We ran RPBE on rescaled r2SCAN geometries on interstitial bromine in AlTiN2 in I41/amd (host N forced off its site and replaced there by Br, exposed to 1 bar HBr + 1 bar H2, compound formation suppressed) (remark: not checked against measurements; the small cell strains the interstitial, raising its energy) and found that its log10 of the solubility in Br atoms per host atom (100 °C) is -141.1, its log10 of the solubility in Br atoms per host atom (400 °C) is -80.6 and its log10 of the solubility in Br atoms per host atom (800 °C) is -52.5.

We ran RPBE on rescaled r2SCAN geometries on interstitial bromine in Al3Ti in I4/mmm (host Al forced off its site and replaced there by Br, exposed to 1 bar HBr + 1 bar H2, compound formation suppressed) (remark: not checked against measurements) and found that its log10 of the solubility in Br atoms per host atom (100 °C) is -74.9, its log10 of the solubility in Br atoms per host atom (400 °C) is -43.6 and its log10 of the solubility in Br atoms per host atom (800 °C) is -28.9.

We ran r2SCAN+rVV10 on rescaled r2SCAN geometries on vacancy-trapped bromine in Al in Fm-3m (vacancies in thermal equilibrium, HBr and H2 partial pressures of 1 bar each, neglecting compound formation) (remark: not checked against measurements) and found that its log10 of the solubility in Br atoms per host atom (100 °C) is -39.1, its log10 of the solubility in Br atoms per host atom (400 °C) is -23.5 and its log10 of the solubility in Br atoms per host atom (800 °C) is -16.2.

We ran PBEsol on rescaled r2SCAN geometries on interstitial bromine in VSi2 in P6222 (Br_Si plus the kicked-out Si atom, p_Br2 = 1 bar, competing compounds not considered) (remark: not checked against measurements; the lowest interstitial has a host atom off its site, which may take a high barrier to reach; in the undisturbed crystal it would dissolve less, bind to vacancies much more strongly and perhaps move faster) and found that its log10 of the solubility in Br atoms per host atom (100 °C) is -106.7, its log10 of the solubility in Br atoms per host atom (400 °C) is -61.2 and its log10 of the solubility in Br atoms per host atom (800 °C) is -40.1.